Computed values

Calculations on PtPd2 [P-3m1] with optB88-vdW yield a density of states within about 0.2 eV of the Fermi level of 2.062 states/eV per atom and a mean Fermi velocity of 2.865 10⁵ m/s.